- Pt1 S8 Sn1 Ti2 (P2/m), -0.5% biaxial strain in the (001) plane: r2SCAN+D3(BJ) lattice constant a 6.031 Å, lattice constant b 3.490 Å, lattice constant c 11.45 Å, density 4.590 g/cm³, mean distance to the nearest neighbour 2.431 Å, shortest distance from Sn to its first shell of neighbours 2.508 Å